{"compound": "In-Ga-Zn oxide (amorphous, 3:2:1 metal atomic ratio)", "system": "Ga atom (neighbours O at 1.87, 1.90, 1.93, 1.97 and 1.98 Å; nearest metal In at 2.98 Å; 2.38 Å from the defect) at interstitial H (charge +1; as a hydroxyl; nearest metals Ga at 2.4 Å, In at 2.6 Å, Ga at 2.7 Å, Ga at 3.1 Å and Ga at 3.2 Å)", "method": "r²SCAN", "remark": "such values missed their lab check; a learned potential made the glass; includes a lasting rearrangement of the glass; the sign means little, as η is near 1", "C_Q(⁷¹Ga) [MHz]": 13.5, "EFG tensor asymmetry": 0.94}
{"compound": "amorphous Ga-Zn oxide (Ga:Zn = 1:1)", "system": "Ga atom (bonded to 5 O; to 4 O without the defect; 3.96 Å from the defect) at an O vacancy (charge 0; the missing O was bonded to 2 Ga and 1 Zn; nearest metals Ga at 1.5 Å, Ga at 1.7 Å, Zn at 2.5 Å, Ga at 3.5 Å and Ga at 3.8 Å)", "method": "r²SCAN", "remark": "such values missed their lab check; a learned potential made the glass", "C_Q(⁷¹Ga) [MHz]": 22.6, "EFG tensor asymmetry": 0.47}
{"compound": "amorphous ternary oxide containing indium and gallium in a mole ratio of 1 to 5", "system": "Ga atom (bonded to 5 O; 2.52 Å from the defect) at interstitial H (charge +1; as a hydroxyl; nearest metals Ga at 2.3 Å, Ga at 2.5 Å, In at 2.5 Å, Ga at 2.6 Å and Ga at 3.0 Å)", "method": "HSE06 on r2SCAN geometries", "remark": "such values missed their lab check; a learned potential made the glass; the sign means little, as η is near 1", "C_Q(⁷¹Ga) [MHz]": 15.7}
{"compound": "amorphous ternary oxide containing gallium and zinc in a mole ratio of 5 to 1", "system": "Ga atom (bonded to 4 O; 2.81 Å from the defect) at an O vacancy (charge 0; the missing O was bonded to 2 Ga and 1 Zn; nearest metals Ga at 1.4 Å, Ga at 1.6 Å, Zn at 2.3 Å, Ga at 2.8 Å and Ga at 3.2 Å)", "method": "HSE06 on r2SCAN geometries", "remark": "such values missed their lab check; a learned potential made the glass", "C_Q(⁷¹Ga) [MHz]": 24.6}
{"compound": "amorphous ternary oxide containing gallium and zinc in a mole ratio of 1 to 5", "system": "Ga atom (bonded to 4 O; 3.78 Å from the defect) at an O vacancy with one H 2.3 Å away (charge -1; as H on metal; the missing O was bonded to 1 Ga and 3 Zn; the metals nearest to the vacant site are Zn at 1.3 Å, Ga at 1.5 Å, Zn at 2.0 Å, Zn at 2.4 Å and Zn at 3.5 Å)", "method": "HSE06 on r2SCAN geometries", "remark": "such values missed their lab check; a learned potential made the glass; metals trap two of the electrons, and in HSE06 such forms are almost never as stable as charge +1; the sign means little, as η is near 1", "C_Q(⁷¹Ga) [MHz]": -14.4}
{"compound": "amorphous Ga-Zn oxide (Ga:Zn = 2:1)", "system": "Ga atom (bonded to 4 O; 1.89 Å from the defect) at an O vacancy (charge +2; the missing O was bonded to 3 Ga; nearest metals Ga at 1.9 Å, Ga at 1.9 Å, Ga at 2.1 Å, Ga at 3.2 Å and Zn at 3.5 Å)", "method": "LAK on r2SCAN geometries", "remark": "such values missed their lab check; a learned potential made the glass; includes a lasting rearrangement of the glass", "C_Q(⁷¹Ga) [MHz]": 12.3}
{"compound": "In-Ga-Zn oxide (amorphous, 1:4:1 metal atomic ratio)", "system": "Ga atom (bonded to 4 O; 3.25 Å from the defect) at an O vacancy holding one H (charge -1; as H on metal; the missing O was bonded to 1 In and 2 Ga; nearest metals In at 1.7 Å, Ga at 1.9 Å, Ga at 1.9 Å, Ga at 3.2 Å and Ga at 3.6 Å)", "method": "HSE06 on r2SCAN geometries", "remark": "such values missed their lab check; a learned potential made the glass; metals trap two of the electrons, and in HSE06 such forms are almost never as stable as charge +1", "C_Q(⁷¹Ga) [MHz]": 12.3}
{"compound": "amorphous-phase Ga₂O₃", "system": "Ga atom (bonded to 4 O; 3.60 Å from the defect) at an O vacancy (charge +2; the missing O was bonded to 3 Ga; nearest metals Ga at 1.8 Å, Ga at 2.5 Å, Ga at 2.5 Å, Ga at 2.5 Å and Ga at 3.1 Å)", "method": "LAK on r2SCAN geometries", "remark": "such values missed their lab check; a learned potential made the glass; includes a lasting rearrangement of the glass; the sign means little, as η is near 1", "C_Q(⁷¹Ga) [MHz]": 18.6}
{"compound": "amorphous ternary oxide containing indium and gallium in a mole ratio of 1 to 2", "system": "Ga atom (bonded to 4 O at 1.86 to 1.92 Å), non-defective cell, melt-quench realization 3", "method": "r2SCAN with semicore states", "remark": "such values missed their lab check; a learned potential made the glass", "C_Q(⁷¹Ga) [MHz]": -12.3}
{"compound": "amorphous ternary oxide containing indium and gallium in a mole ratio of 2 to 1", "system": "Ga atom (bonded to 5 O at 1.88 to 1.95 Å), non-defective cell, melt-quench realization 7", "method": "r2SCAN with semicore states", "remark": "such values missed their lab check; a learned potential made the glass", "C_Q(⁷¹Ga) [MHz]": 21.8}
{"compound": "In-Ga-Zn oxide (amorphous, 1:3:2 metal atomic ratio)", "system": "Ga atom (bonded to 5 O at 1.87 to 2.01 Å), non-defective cell, melt-quench realization 6", "method": "r2SCAN with semicore states", "remark": "such values missed their lab check; a learned potential made the glass", "C_Q(⁷¹Ga) [MHz]": 9.8}
{"compound": "amorphous In-Ga-Zn oxide (In:Ga:Zn = 2:3:1)", "system": "Ga atom (bonded to 4 O at 1.84 to 1.94 Å), defect-free, quenched sample 5", "method": "r2SCAN with semicore states", "remark": "such values missed their lab check; a learned potential made the glass", "C_Q(⁷¹Ga) [MHz]": 24.3}